First-principles data

PET-MAD-S 1.6+D3(BJ) (machine-learned potential) predicts that ZnSnSb2 (zinc tin antimonide) [I-42d] has an atomic volume of 30.8 Å³ per atom.
DFT-PBEsol predicts that YScInAl [P4mm] has a lowest zone-centre optic mode frequency (negative when imaginary) of 115.9 cm^-1.
DFT-HSE06 gives Ba2YZrO6 [C2/m] an atomic volume of 15.8 Å³ per atom.
PET-OMat-S+D3(BJ) (machine-learned potential) gives InAl5AsSb5 [P3m1] (at a pressure of 1.5 GPa) (remark: without LO-TO splitting) an ω_max(Γ) of 370 cm^-1.
DFT-r2SCAN predicts that CaAu2Al [P63/mmc] has an enthalpy of formation of -0.71 eV per atom.
GW (G0W0@r²SCAN) gives Ba2CuO2F [R-3m] a theoretical energy band gap of 3.66 eV.
r²SCAN+SOC predicts that Pt5Au [P4/mmm] (+2.4% biaxial strain in the (001) plane, other dimensions held) has an average DOS within approximately ±0.2 eV of the Fermi level of 1.285 states/eV per atom, a strain-induced change in total energy of 26.96 meV atom⁻¹ and a mean biaxial stress (tension positive) of 10.65 GPa.
r²SCAN+rVV10 predicts that ZrMoSe3Te [P3m1] (+0.5% biaxial strain parallel to (0001)) has a cell parameter a of 3.534 Å, a unit-cell parameter c of 13.42 Å, a calculated density of 6.310 g/cm3, a mean distance to the closest neighbouring atom of 2.652 Å, a distance from tellurium to the closest atom in its first coordination shell of 2.899 Å and a longest center-to-vertex distance in the Te coordination polyhedron of 2.899 Å.